1. Li2AlGaSSe3 (P1): r²SCAN calculated electronic band gap 3.35 eV
2. Au<sub>6</sub>In<sub>5</sub>Bi (R32), +3% uniaxial strain along [1-100]: HSE06 calculated electronic band gap 0.00 eV
3. KNaCu<sub>2</sub>S<sub>2</sub> (Cm), Cm order with 64% unlike pairs: HSE06 calculated electronic band gap 1.41 eV
4. Hg<sub>3</sub>Zn<sub>5</sub>S<sub>6</sub>Se<sub>2</sub> (P3m1): LDA calculated electronic band gap 0.00 eV
5. HoSH (P-6m2), on the lattice of HoSeH: BEEF-vdW calculated electronic band gap 0.00 eV
6. Sc4RuCu2Zn (R-3m), on the lattice of Sc4RuPd2Zn: WC calculated electronic band gap 0.00 eV
7. La<sub>4</sub>SiO<sub>8</sub> (C2/m): PBEsol calculated electronic band gap 2.70 eV
8. Ca<sub>3</sub>Hf<sub>2</sub>Se<sub>7</sub> (I4/mmm): HSE06 calculated electronic band gap 0.50 eV
9. Ag2ZnBr2I2 (P1): r2SCAN+SOC calculated electronic band gap 2.32 eV
10. Nb<sub>3</sub>S<sub>4</sub>Se<sub>2</sub> (P3m1), on the lattice of Re3S4Se2: r2SCAN-L calculated electronic band gap 0.00 eV
11. Li<sub>3</sub>Tl (Fm-3m): r²SCAN calculated electronic band gap 0.00 eV
12. Mo<sub>2</sub>PtNiSi<sub>2</sub> (F-43m): PBEsol calculated electronic band gap 0.00 eV
13. ScAu<sub>6</sub>Bi (P4/mmm): PBEsol calculated electronic band gap 0.00 eV
14. Pd<sub>5</sub>Ag<sub>4</sub> (C2/m): r²SCAN calculated electronic band gap 0.00 eV
15. CdMn<sub>3</sub>Se<sub>2</sub>Te<sub>2</sub> (R3m), at 1.5 GPa: PBEsol (remark: not the ground state) calculated electronic band gap 0.00 eV
16. PdNb2Se6 (C2/m), -1.5% biaxial strain in the (100) plane, other dimensions held: r2SCAN+D3(BJ) calculated electronic band gap 0.00 eV